{"formula": "β-Si3N4(0001) with 6.0 OH and 6.0 NH per nm², carrying the product of O-H* + MoCp2H2 → O-MoH(C5H5)2* + H2", "case": "H2 adsorbed, surface cell area 1.50 nm²", "xc": "transition-state theory on r²SCAN+rVV10", "remark": "not checked against measurements; the slab has a lower form", "log10 of the prefactor of molecular desorption in s⁻¹ (250 °C)": 12.5, "log10 of the rate constant of molecular desorption in s⁻¹ (150 °C)": 12.7, "log10 of the rate constant of molecular desorption in s⁻¹ (250 °C)": 12.7, "log10 of the rate constant of molecular desorption in s⁻¹ (350 °C)": 12.7, "log10 of the rate constant of molecular desorption in s⁻¹ (450 °C)": 12.6}
{"formula": "amorphous WO3 with 4.1 OH per nm² (a model of tungsten's native oxide), carrying the product of O-H* + RuCp2 → O-Ru(C5H5)* + CpH", "case": "H2 adsorbed, surface cell area 1.46 nm²", "xc": "transition-state theory on r²SCAN+rVV10", "remark": "not checked against measurements; one patch of a glass that a learned potential made; the precursor's own reaction is doubtful", "log10 of the prefactor of molecular desorption in s⁻¹ (250 °C)": 12.1, "log10 of the rate constant of molecular desorption in s⁻¹ (150 °C)": 12.2, "log10 of the rate constant of molecular desorption in s⁻¹ (250 °C)": 12.2, "log10 of the rate constant of molecular desorption in s⁻¹ (350 °C)": 12.2, "log10 of the rate constant of molecular desorption in s⁻¹ (450 °C)": 12.2}
{"formula": "bare C54-TiSi2(001)", "case": "MoCl5 adsorbed on a full inhibitor layer of 3-hexyne (bound by hexyne → C6H9* + H*; 2.6 per nm²), 1.57 nm² cell", "xc": "transition-state theory on r²SCAN+rVV10", "remark": "not checked against measurements; the adsorbed precursor has a lower state, perhaps behind a barrier; the slab has a lower form; with estimated vibrations", "log10 of the prefactor of molecular desorption in s⁻¹ (400 °C)": 19.4}
{"formula": "OH-terminated wz-CoO(0001), 5.7 bridge-bonded OH per nm², a model for cobalt's native oxide", "case": "bis(ethylcyclopentadienyl)ruthenium adsorbed on a full inhibitor layer of butylphosphonic acid (bound by BuPO3H2 → PC4H10O3* + H*; 2.8 per nm²), less one molecule per cell,, surface cell area 1.40 nm²", "xc": "transition-state theory on r²SCAN+rVV10", "remark": "not checked against measurements; with estimated vibrations", "log10 of the prefactor of molecular desorption in s⁻¹ (250 °C)": 18.2}
{"formula": "bare W(110)", "case": "HfCl4 adsorbed on a full inhibitor layer of FC6H4NH2 (bound by FC6H4NH2 → C6H5NF* + ½ H2; 2.7 per nm²), 1.48 nm² cell", "xc": "transition-state theory on r²SCAN+rVV10", "remark": "not checked against measurements; with estimated vibrations", "log10 of the prefactor of molecular desorption in s⁻¹ (250 °C)": 18.3}
{"formula": "bare Co(0001)", "case": "MoCl5 adsorbed on a full inhibitor layer of trimethoxy(propyl)silane (bound by Si(nPr)(OMe)3 → SiC6H15O3* + ½ H2; 1.4 per nm²), 1.47 nm² cell", "xc": "transition-state theory on r²SCAN+rVV10", "remark": "not checked against measurements; with estimated vibrations", "log10 of the prefactor of molecular desorption in s⁻¹ (400 °C)": 17.9}
{"formula": "amorphous MoO₃ with 4.1 OH/nm² (model of the native oxide on Mo)", "case": "H2 adsorbed on a full inhibitor layer of acetic acid (bound by AcOH + OH* → C2H3O2* + H2O; 4.1 per nm²), surface cell area 1.46 nm²", "xc": "transition-state theory on r²SCAN+rVV10", "remark": "this method missed its lab check on layers' densities and losses; one patch of a glass that a learned potential made; the reference surface relaxed to a lower form", "log10 of the prefactor of molecular desorption in s⁻¹ (250 °C)": 12.7, "log10 of the rate constant of molecular desorption in s⁻¹ (250 °C)": 12.9, "log10 of the rate constant of molecular desorption in s⁻¹ (350 °C)": 12.9, "log10 of the rate constant of molecular desorption in s⁻¹ (450 °C)": 12.8}
{"formula": "clean Mo(110)", "case": "H2 adsorbed on a full inhibitor layer of trimethoxy(propyl)silane (bound by Si(nPr)(OMe)3 → SiC5H13O2* + CH2O* + ½ H2; 2.0 per nm²), surface cell area 1.54 nm²", "xc": "transition-state theory on r²SCAN+rVV10", "remark": "this method missed its lab check on layers' densities and losses", "log10 of the prefactor of molecular desorption in s⁻¹ (250 °C)": 11.3, "log10 of the rate constant of molecular desorption in s⁻¹ (150 °C)": 11.8, "log10 of the rate constant of molecular desorption in s⁻¹ (250 °C)": 11.7, "log10 of the rate constant of molecular desorption in s⁻¹ (350 °C)": 11.6, "log10 of the rate constant of molecular desorption in s⁻¹ (450 °C)": 11.6}
{"formula": "disordered RuO2 layer on Ru(0001), with 3.8 OH per nm² (a model of ruthenium's native oxide), carrying the product of MoCl5 → MoCl4* + Cl*", "case": "H2 adsorbed, surface cell area 1.57 nm²", "xc": "transition-state theory on r²SCAN+rVV10", "remark": "not checked against measurements; a structure isn't fully relaxed; one patch of a glass that a learned potential made; the precursor's own reaction is doubtful", "log10 of the prefactor of molecular desorption in s⁻¹ (250 °C)": 12.5, "log10 of the rate constant of molecular desorption in s⁻¹ (150 °C)": 12.9, "log10 of the rate constant of molecular desorption in s⁻¹ (250 °C)": 12.9, "log10 of the rate constant of molecular desorption in s⁻¹ (350 °C)": 12.8, "log10 of the rate constant of molecular desorption in s⁻¹ (450 °C)": 12.7}
{"formula": "Si(100)-(2×1), with one H on each dimer atom, carrying the product of RuO4 → RuO3* + O* (with further changes of bonds, opening one of the surface's Si-Si bonds, with one of its O inserted into a bond of the surface)", "case": "H2 adsorbed, surface cell area 1.18 nm²", "xc": "transition-state theory on r²SCAN+rVV10", "remark": "not checked against measurements; the precursor's own reaction is doubtful; the reference surface relaxed to a lower form", "log10 of the prefactor of molecular desorption in s⁻¹ (250 °C)": 12.5, "log10 of the rate constant of molecular desorption in s⁻¹ (150 °C)": 12.7, "log10 of the rate constant of molecular desorption in s⁻¹ (250 °C)": 12.7, "log10 of the rate constant of molecular desorption in s⁻¹ (350 °C)": 12.6, "log10 of the rate constant of molecular desorption in s⁻¹ (450 °C)": 12.6}
{"formula": "AlN(0001), with NH2 on three in four of the top Al atoms and NH3 on the rest, carrying the product of RuCpEt(CO)2 → Ru(C5H5)Et(CO)* + CO", "case": "H2 adsorbed, 1.00 nm² cell", "xc": "transition-state theory on r²SCAN+rVV10", "remark": "not checked against measurements; the polar slab has an unscreened field; the precursor's own reaction is doubtful", "log10 of the prefactor of molecular desorption in s⁻¹ (250 °C)": 12.3, "log10 of the rate constant of molecular desorption in s⁻¹ (150 °C)": 12.3, "log10 of the rate constant of molecular desorption in s⁻¹ (250 °C)": 12.4, "log10 of the rate constant of molecular desorption in s⁻¹ (350 °C)": 12.3, "log10 of the rate constant of molecular desorption in s⁻¹ (450 °C)": 12.3}
{"formula": "amorphous SiO2 with 4.1 OH per nm²", "case": "H2 adsorbed on a full inhibitor layer of butyltrihydroxysilane (bound by Si(nBu)(OH)3 + H* → SiC4H11O2* + H2O; 2.8 per nm²), 1.45 nm² cell", "xc": "transition-state theory on r²SCAN+rVV10", "remark": "this method missed its lab check on layers' densities and losses; one patch of a glass that a learned potential made; the slab has a lower form", "log10 of the prefactor of molecular desorption in s⁻¹ (250 °C)": 12.6, "log10 of the rate constant of molecular desorption in s⁻¹ (150 °C)": 12.8, "log10 of the rate constant of molecular desorption in s⁻¹ (250 °C)": 12.8, "log10 of the rate constant of molecular desorption in s⁻¹ (350 °C)": 12.7, "log10 of the rate constant of molecular desorption in s⁻¹ (450 °C)": 12.7}
{"formula": "clean Ru(0001)", "case": "triisobutylaluminium adsorbed on a full inhibitor layer of (dimethylamino)trimethylsilane (bound by SiMe3(NMe2) → SiC5H14N* + ½ H2; 1.9 per nm²), surface cell area 1.57 nm²", "xc": "transition-state theory on r²SCAN+rVV10", "remark": "not checked against measurements; the inhibitors move aside, over an unknown barrier; with estimated vibrations", "log10 of the prefactor of molecular desorption in s⁻¹ (250 °C)": 19.5}
{"formula": "hydroxylated monoclinic ZrO2(-111), with 4.5 bridging OH per nm², carrying the product of O-H* + Mo(NtBu)2(NMe2)2 → O-Mo(NtBu)2(NMe2)* + HNMe2", "case": "H2 adsorbed, surface cell area 1.33 nm²", "xc": "transition-state theory on r²SCAN+rVV10", "remark": "not checked against measurements", "log10 of the prefactor of molecular desorption in s⁻¹ (250 °C)": 13.0, "log10 of the rate constant of molecular desorption in s⁻¹ (250 °C)": 13.0, "log10 of the rate constant of molecular desorption in s⁻¹ (350 °C)": 13.0, "log10 of the rate constant of molecular desorption in s⁻¹ (450 °C)": 13.0}